| Formula | Space group | Case | Theory | Remark | Electronic density of states near the Fermi level (within about 0.4 eV) [states/eV per atom] |
|---|---|---|---|---|---|
| Ge7Si | R3 | - | GFN1-xTB (tight binding) | - | 0.196 |
| Ba2YCu3O8 | P4/mmm | neutral missing O atom (VO) (site 3 of 3), 28-atom supercell | DFT-PBE | - | 0.398 |
| HfNbAlC | P-3m1 | N replacing C (NC) (next to 6 Nb), substituted fraction x = 1/8 | DFT (r2SCAN) | - | 0.338 |
| ScAuGe | P63mc | neutral Sc on the Ge site (ScGe), 36-atom supercell | DFT (r2SCAN) | doubtful: the average over energy may be far from the value at the Fermi level itself, and can even change the other way | 0.231 |
| SrCuP | P63/mmc | Ge replacing P (GeP), substituted fraction x = 1/8 | r²SCAN+D3(BJ)-ATM | - | 0.136 |
| Ta3NbC4 | Pmmm | neutral Nb-on-Ta antisite (site 1 of 2), 32-atom cell | DFT-PBEsol | - | 0.324 |
| Li4AgCuBi2 | R3m | Sn substituting for Bi (next to 3 Ag, 1 Cu and 10 Li), 12.5% Sn | DFT-PBEsol | - | 0.090 |
| RuPdZnPb | P4mm | neutral Pd-on-Zn antisite, 32-atom cell | DFT (r2SCAN) | - | 0.485 |